First-principles data

| Crystal | Space group | System | Functional | Result |
|---|---|---|---|---|
| ZnInGaON2 | Cc | - | r2SCAN meta-GGA | average volume per atom 12.9 Å^3/atom |
| NiZnP | F-43m | - | r2SCAN meta-GGA | G-modulus 26 GPa; E-modulus 73 GPa |
| InGa4As5 | P21 | - | r2SCAN+rVV10 | G-modulus 42 GPa; E-modulus 106 GPa |
| NbMoPt6 | P4/mmm | - | r2SCAN+rVV10 | density 18.49 g/cm3; energy above the convex hull of competing phases 34 meV per atom; cohesion energy 6.69 eV/atom; DOS(EF) 0.61 per eV per atom |
| GdTi4C2O4 | P2/m | (101) surface | r2SCAN meta-GGA | specific surface energy 1.44 J m-2 |
| Zr3Fe3SiP2 | P-62m | interstitial H | r2SCAN meta-GGA | binding energy Eb of one inserted H atom -0.29 eV; ΔV_rel(H_i) 1.7 Å3; net cell magnetic moment change ΔM for one added H atom 0.04 μ_B |
| HfGeSi | Cmcm | - | r2SCAN meta-GGA | average volume per atom 17.0 Å^3/atom |
| BaMgO2 | Cmcm | - | r2SCAN meta-GGA | average volume per atom 15.7 Å^3/atom |
| Ta3WNi2 | Fmm2 | (100) surface, nonmagnetic calculation | r2SCAN meta-GGA | specific surface energy 3.08 J m-2 |
| NaLiSn2N2 | Pmn21 | - | r2SCAN+rVV10 | average volume per atom 16.4 Å^3/atom |
| BaMn2P2 | I4/mmm | - | HSE06, on the structure from r2SCAN, of the electrons alone, at long wavelengths | optical index n 3.133; n_max − n_min 0.193 |
| ZrGa2Ge | Amm2 | - | r2SCAN meta-GGA | magnetization M 0.00 Bohr magnetons per atom |